Calculated properties

compound; case; method; remark; out-of-plane zero-field polarization of the structure in the film's middle (counted from the layered hexagonal structure) [μC/cm²]; electric displacement field in the film's middle [μC/cm²]; out-of-plane strain in the film's middle (relative to the bulk at the same in-plane lattice) [%]
shorted thin-film capacitor of wurtzite-structured Al0.67Sc0.33N(0001) with Ti-terminated TiN(111) as top and bottom electrodes; 8 cation planes thick, ordered alloy with zigzag chains of the rarer cation, rock-salt TiN strained to fit the film, single domain, with 1/3 F added for each outermost cation at its top interface, polarized toward the top interface; r²SCAN+rVV10; "not checked against measurements; the electrode is strained by up to 5.6%"; 109.3; 111.4; 0.6